DFT results

[RPBE on r2SCAN+rVV10 geometries] single Fe atom on free-standing monolayer 1H-MoSe2 with a V_MoSe3 vacancy complex (one Mo and three neighbouring Se, cut from the upper face) (remark: not checked against measurements; leaving the opening costs more): crossing barrier from the upper face to the lower face, with the landed adatom as initial state = 0.23 eV, E_b(bottom→top) through the sheet, referenced to the landing site = 0.22 eV
[HSE06+rVV10 on r2SCAN+rVV10 geometries] one cadmium atom on an unsupported 1T-ZrS2 monolayer with two sulfur vacancies, one on each side, at the closest possible distance (remark: not checked against measurements; the empty opening is metastable): permeation barrier across the sheet, referenced to the landing site = 1.56 eV
[rev-vdW-DF2 on r2SCAN+rVV10 geometries] Ga adatom on a free-standing 1H-WSe2 monolayer with a nearest-neighbour Se divacancy in the top layer (remark: not checked against measurements): crossing barrier from the upper face to the lower face, with the landed adatom as initial state = 3.36 eV, E_b(bottom→top) through the sheet, referenced to the landing site = 2.79 eV
[HSE06+rVV10 on r2SCAN+rVV10 geometries] one Zr atom on free-standing monolayer 1H-MoTe2 with one Mo vacancy (remark: not checked against measurements; a trap on the path costs more to leave; leaving the opening costs more): permeation barrier across the sheet, referenced to the landing site = 0.20 eV
[r2SCAN+rVV10] one O atom on free-standing graphene with a four-atom hole (one C and its three neighbours) whose 6 rim atoms each carry one H (remark: r2SCAN+rVV10 missed the one such barrier measured; only between two bound sites, not for getting free): activation energy for crossing the sheet from the site where it lands = 2.83 eV